Simulation summary

With r²SCAN+U, we obtain for GdCuW2O8 (space group #2) a density of 7.89 g/cm³ and an energy above competing phases of 23 meV/atom.
Calculations on SrCaCd4 (space group P6/mmm) with linear response in r²SCAN yield an electron-phonon coupling λ in r2SCAN of 0.46.
Calculations on Ga2GeTe (space group #122) (start: r²SCAN) with G0W0@r²SCAN yield a least direct gap by G0W0 from r2SCAN of 1.16 eV and an excess of the least direct gap over the band gap by G0W0 from r2SCAN of 0.00 eV.
With Pollmann-Büttner model on r²SCAN+rVV10, with the ions' screening, we obtain for Li2Ga2GeS6 (space group #43) a binding energy of the direct exciton with the ions' screening of 0.1328 eV and a radius of the direct exciton with the ions' screening of 6.9 Å.
With r²SCAN+rVV10, we obtain for PrScS3 (space group Pnma) an energy of formation of -2.34 eV per atom.
With DFT (r2SCAN), we obtain for Sc5NiPb3 (space group #193) a bulk modulus of 73 GPa.
With rev-vdW-DF2, we obtain for LiBeAs (space group #129) an energy of formation of -0.52 eV per atom.
Calculations on Sc8C2N3 (space group #12) with DFT (PBEsol) yield a logarithmic mean energy of the phonons that couple of 37.5 meV and a product of λ and the phonons' mean square energy of 274 meV².